First-principles data

formula	symmetry	system	functional	remark	result
gallium nitride	P63mc	O_N at the perfect basal screw dislocation, Burgers vector 1/3⟨11-20⟩, line along ⟨11-20⟩, core structure: shuffle set, in the middle of a six-membered ring, one defect per 12.7 Å of line	r²SCAN	this method missed its lab check in Si	defect–dislocation binding energy at E_F = E_V + 0.16 eV, positive for attraction 0.63 eV; defect–dislocation binding energy at E_F = E_V + 2.15 eV, positive for attraction 0.63 eV
reaction Hf(MeCp)2* + H* → Hf(MeCp)* + MeCpH* on Hf/N-terminated HfN(100)	-	MeCpH: 1-methylcyclopentadiene	optB88-vdW//rev-vdW-DF2	this method puts whole depositions too far uphill	ΔE_rxn (species adsorbed separately) 0.77 eV
In0.5Ga0.5As(110) (clean surface)	-	surface Ga atom (bonded to 3 As, and to O of the adsorbate; 0.6 Å below the adsorbate-free surface's top heavy atom) beside intact adsorbed acetylacetone (enol), coverage 0.69 per nm²	r2SCAN on r2SCAN+rVV10 geometries	the alloy is an ordered stand-in	atoms-in-molecules (AIM) charge on Ga in the ground state 0.86 e; Bader charge of Ga with the core hole (hole charge included) 0.82 e
gas-phase abstraction Ir(EtCp)(CO)2 + CH3 → Ir(cyclo[C(CH2CH2)CHCHCHCH])(CO)2 + CH4	-	-	transition-state theory with Eckart tunneling on ωB97M-V//ωB97X-D3(BJ)	not checked against measurements	log₁₀ of the rate coefficient in cm³ molecule⁻¹ s⁻¹ at 100 °C in the high-pressure limit -20.3; log₁₀ of the rate coefficient in cm³ molecule⁻¹ s⁻¹ at 200 °C in the high-pressure limit -19.1; log₁₀ of the rate coefficient in cm³ molecule⁻¹ s⁻¹ at 300 °C in the high-pressure limit -18.2; log₁₀ of the rate coefficient in cm³ molecule⁻¹ s⁻¹ at 400 °C in the high-pressure limit -17.5
diamond cubic Si	Fd-3m	Pt on Si's site next to interstitial F, net spin 1 μB at charge 0 and 0 μB at charge -1, in a metastable form at charge 0	HISS	from an extrapolated curve; such barriers missed their lab check, and real ones can be far lower	classical electron capture barrier at charge 0 from the configuration coordinate diagram 0.47 eV; classical hole-capture energy barrier from the crossing of the configuration-coordinate curves, initial charge -1 0.56 eV
beta-Ga2O3 (010) (clean surface)	-	Si atom (in C3H9Si; bonded to 3 C, and to O of the surface) of reacted SiHMe3 (split into C3H9Si (on O) and H (on Ga)), coverage 0.73 per nm²	r2SCAN+rVV10	the surface is metastable, as it has a lower form; other products may be lower	smallest bond length d(Si–C) 1.85 angstrom; longest Si–C bond length 1.86 angstrom; distance from adsorbate Si to the bonded surface O atom 1.70 angstrom; vertical offset Δz from the highest non-H atom of the pre-adsorption surface 2.6 angstrom
amorphous In2O3	-	In atom (bonded to 4 O; 2.02 Å from the defect) at an O vacancy (charge 0; the missing O was bonded to 3 In; nearest metals In at 1.9 Å, In at 2.0 Å, In at 2.3 Å, In at 2.5 Å and In at 3.4 Å)	r²SCAN	not checked against measurements; a learned potential made the glass; it may ionize in a larger cell; includes a lasting rearrangement of the glass; with the core hole its sign may differ	In 1s binding energy shift in the initial-state approximation, relative to the In mean in the pristine film 0.55 eV; initial-state contribution to the In 1s binding energy shift, referenced to the same atom with no defect present 0.49 eV
CO* decomposition to C* and O* over fluorine-covered Mo(110) (10.7 F adatoms per nm²)	-	1.12 nm² cell	rev-vdW-DF2	the layer has a lower arrangement that the search missed	d_TS(C-O), breaking bond 1.79 angstrom; imaginary frequency of the transition state (magnitude, rigid slab) 485 cm^-1; q_ads(TS), net Bader charge -1.76 e; ΔZPE‡ (forward) -0.05 eV
H_O (one H on an O site) in amorphous In-Mg-Zn oxide with In:Mg:Zn = 3:1:2	-	charge -1, with H bonded to Zn at 1.65 Å, Zn at 1.69 Å, and 2.67 Å from the nearest O	r²SCAN	a learned potential made the glass; this method's wavenumbers just missed their lab check	maximum harmonic vibrational wavenumber of H 1605 cm^-1; Bader charge of H -0.45 e
molybdenum phosphide	P-6m2	Ir substitutional on P (Ir_P)	RPBE on r2SCAN geometries	not checked against measurements	solution energy of Ir relative to bulk Ir and bulk P 3.67 eV
AlH(CH3)(OH) + H2O → AlH(OH)2 + CH4 (gas-phase protonolysis)	-	-	r2SCAN-D4//ωB97X-D3(BJ)	-	enthalpy of reaction at 298 K -143.3 kJ/mol
hydroxylated α-cristobalite SiO2(101) with 4.9 single silanols per nm²	-	reaction O-WCl4* + NH3 → O-WCl3(NH2)* + HCl (co-reactant's ligand exchange; following O-H* + WCl5 → O-WCl4* + HCl; the grafted W is bonded to one O and one OH of the surface), 1.63 nm² cell	RPBE//r2SCAN+rVV10	r2SCAN+rVV10 missed its lab check on barriers; a lower path may exist; the saddle may be that of another motion	activation energy with respect to the adsorbed reactant 1.17 eV; transition-state energy relative to the separated reactants -0.19 eV; activation energy of the reverse reaction starting from the adsorbed products 0.26 eV; E_a,overall incl. desorption (largest energy increase from any state to a later one) 1.17 eV
Ti(0001) with its terrace covered by 3.4 I per nm²	-	etch step *TiI + *I → TiI2(g) (the Ti is an adatom, and takes I from the terrace), 1.19 nm² cell	rev-vdW-DF2//r2SCAN+rVV10	not checked against measurements; its electronic state is in doubt; r2SCAN+rVV10's magnetism here may be an artefact; the product is barely a minimum	E_rxn to the adsorbed product state -0.11 eV
bare θ-TaN(0001), ending in Ta	-	ordered monolayer of the phosphonic acid C8H19O3P (R-PO(OH)2 → RPO3H* + ½ H2, R = octyl)	r2SCAN+rVV10 on rev-vdW-DF2 geometries	this kind of calculation missed its lab check; at one density or more, a head's P has sunk onto the metal, so it's no plain phosphonate; at one density or more, a packing that reacted further is lower, so the layer may not last; at one density or more, a proton has passed between the heads, so the equation gives their average form	most favourable monolayer density in terms of energy per molecule (of 3.36, 3.84 and 4.48) 3.84 molecules/nm²
O vacancy near the interface of SiO2 on Si-strained Si0.75Ge0.25(001)	-	5.7 Å into the amorphous SiO2 from interface 1, total charge 0, reaction: Si-Si + HCl → Si-Cl + H-Si	r2SCAN+rVV10 + transition-state theory with a kT/h prefactor	one path at one site in one model; an end point may not be fully relaxed; may include a change elsewhere in the stack; more than one step, with one saddle converged; the reactants have a lower arrangement; not checked against measurements	log10(k_forward [s⁻¹]), ZPE included, at 125 °C -3.0; log10(k_forward [s⁻¹]), ZPE included, at 400 °C 3.7
hydrogenated amorphous silicon carbide (SiC:H) with 42% H (modelled as Si40C44H60)	-	reaction Si-H + HBr → Si-Br + H2 of one molecule with one Si-H bond, at one 1.48 Å bond picked as typical, with the attacked Si bonded to 1 H and 3 C, and the leaving H to 1 Si	PBE0-D3(BJ) on r2SCAN+rVV10 geometries	barely checked against measurements; the glass is a bond-switching model; probably about 0.2 eV too low, to judge by coupled cluster on molecules	reaction barrier measured from the free molecule and the empty glass 1.56 eV; energy barrier relative to the most stable pre-reaction complex at the bond 1.18 eV
amorphous In-Zn oxide (In:Zn = 1:1)	-	In atom (bonded to 5 O at 2.08 to 2.19 Å), defect-free, quenched sample 5	r²SCAN	such values missed their lab check, which had only other elements; a learned potential made the glass	¹¹⁵In nuclear quadrupole coupling constant (C_Q) 177 MHz; η_Q 0.88
amorphous MgSiO3	-	reaction Mg-O + NH3 → Mg-NH2 + H-O of one molecule with one Mg-O bond, at one 1.91 Å bond picked for a low transition state, with the attacked Mg bonded to 5 O, and the leaving O to 1 Si and 2 Mg at angles of 88° and 170° to the bond	PBE0-D3(BJ) on r2SCAN+rVV10 geometries	a learned potential made the glass	calculated Γ-point band gap of the cell before the molecule is introduced 6.18 eV; calculated reactant-state energy gap of the cell at the Gamma point (molecule alongside) 6.36 eV
HCOOH(ads) → HCOO(ads) + H(ads) on Ir(111) at a CO precoverage of 3.9 nm⁻²	-	1.03 nm² cell	rev-vdW-DF2	-	d_TS(O-H), breaking bond 1.49 angstrom; imaginary frequency of the transition state (magnitude, rigid slab) 437 cm^-1; q_ads(TS), net Bader charge -0.29 e; ΔZPE‡ (forward) -0.18 eV
HfO2	Pca21	Sc on Hf's site, charge +1, spin 1, about C1 symmetry, nucleus: O with 3 Hf at 2.02 to 2.22 Å, 2.57 Å from the atom with the most spin	HSE	a lower, rearranged state exists; the electron may be partly the host's own	isotropic ¹⁷O hyperfine constant A_iso -7.17 MHz; ¹⁷O dipolar hyperfine coupling T (A∥ = a_iso + 2T) -7.43 MHz; ¹⁷O quadrupolar coupling constant C_Q 2.08 MHz; quadrupolar asymmetry parameter η_Q 0.74; Voronoi atomic spin population ρ 0.085 electrons; l = 0 projected spin population in the atom's PAW sphere 0.002 electrons
substitutional As on the Ti site 4.5 Å below the Si-terminated C49-TiSi2(021) surface	-	axes a < c < b, As relaxes off the site	BEEF-vdW on rescaled rev-vdW-DF2 geometries	the same calculation in rev-vdW-DF2 missed its lab check on pure metals; the real surface would probably be partly covered by its own adatoms; metastable, as a structure with a displaced host atom lies lower	E_subst for As replacing Ti, with μ(As) = E(AsH3, gas) − (3/2)E(H2, gas) and μ(Ti) = E(solid Ti) per atom 3.85 eV
BiSbTe$_3$	P2/m, monoclinic	Al substituting for Bi, ordered compound, μ$_i$ set to the pure elements	r2SCAN+rVV10 with HSE06 band edges	an unsure finite-size correction; not checked against measurements	defect formation energy at mid-gap -0.25 eV; equilibrium charge state for a mid-gap Fermi level 0.00 e
amorphous oxide of In and Ga in the atomic ratio 1:5	-	O atom (bonded to 2 In and 1 Ga at 1.90 to 2.21 Å), defect-free, quenched sample 5	HSE06 on r2SCAN geometries	such values missed their lab check; a learned potential made the glass; the sign means little, as η is near 1	¹⁷O quadrupolar coupling constant C_Q 5.52 MHz
monoclinic zirconia	-	Al-Y pair (Al_Zr–Y_Zr), charge -1, spin 1/2, about C1 symmetry, nucleus: Zr with 7 O at 2.08 to 2.22 Å, 3.2 Å from the atom with the most spin	DD-PBE0 on HSE06 geometries	this charge is never the stable one; the isotropic part is numerically unsure by about 3 MHz; the isotropic part lacks core polarization	⁹¹Zr isotropic hyperfine coupling constant 4.81 MHz
alpha-tellurium dioxide	P41212	Ir substitutional on Te (Ir_Te)	r2SCAN with HSE06 band edges	spin-orbit coupling matters here, and is left out; less sure for a partly filled d or f shell; an unsure finite-size correction; the carriers may be the host's own; a charge may not be stable; the host's gap may be too narrow	(5-/3-) charge transition level above the VBM 3.56 eV; (5-/3-) charge transition level below the CBM 0.60 eV
titanium carbide	Fm-3m	Sn substitutional on C (Sn_C)	RPBE on r2SCAN geometries	not checked against measurements	Sn impurity formation energy, referenced to bulk Sn and diamond 6.45 eV
amorphous oxide of In and Ga in the atomic ratio 1:1	-	Ga atom (neighbours O at 1.86, 1.94, 1.94, 1.97 and 1.99 Å; nearest metal Ga at 2.97 Å), defect-free, quenched sample 6	r2SCAN ΔSCF	not checked against measurements; a learned potential made the glass	Ga 2p binding energy relative to the average for gallium in the defect-free film 0.13 eV
amorphous SiO2/amorphous InGaZnO4 heterostructure	-	In atom (bonded to 5 O at 2.04 to 2.37 Å; 2.9 Å from the defect's centre; 2.2 Å into the amorphous InGaZnO4 from the interface) at a Ga vacancy with added H (charge 0; 2.8 Å into the amorphous InGaZnO4 from the interface) in a stack	HSE06 ΔSCF	atoms' shifts narrowly missed their lab check; one small model of the interface; includes a wider rearrangement of the stack	defect-induced shift in the In 3d binding energy of the same atom 0.77 eV
wurtzite AlN	P63mc	Zr on Al's site next to interstitial H, charge +1, spin 1/2, about Cs symmetry, nucleus: H with 2 Al at 2.01 Å, 4 N at 2.04 to 2.29 Å and 1 Zr at 2.09 Å, part of the defect and with the most spin	PBEsol on HSE06 geometries	this charge is never the stable one	¹H Fermi contact coupling 870 MHz; ¹H dipolar hyperfine coupling T (A∥ = a_iso + 2T) 3.24 MHz; Voronoi atomic spin population ρ 0.443 electrons
Rh(CH2CHCHCH) adsorbed on the Rh (100) facet	-	-	RPBE//rev-vdW-DF2	the same calculation in rev-vdW-DF2 missed its lab check	energy of formation from Rh(s), CH4(g) and H2(g) 4.89 eV
diamond-cubic Ge	Fd-3m	interstitial vanadium (V, which isn't a vacancy), at the measured lattice, charge +1, spin 2, about Td symmetry, nucleus: Ge with 4 Ge at 2.43 to 2.51 Å and 1 V at 2.57 Å, 2.57 Å from the atom with the most spin, mean of 4 alike	HSE	a mean over unlike nuclei or directions	Voronoi atomic spin population ρ 0.054 electrons; l = 0 projected spin population in the atom's PAW sphere -0.005 electrons; integrated d spin density inside the atomic PAW sphere 0.013 electrons
bond scission SiH2I2* → SiH2I* + I* on Ru/Si-terminated CsCl-structure RuSi(110) bearing 2.1 coadsorbed trimethylenemethane per nm²	-	0.97 nm² cell, tmm: trimethylenemethane	rev-vdW-DF2	not checked against measurements; the surface itself rearranges; the layer rearranges into a higher form than its reference, and a lower one may exist; it may split as it lands	ΔE_rxn (species adsorbed separately) -1.44 eV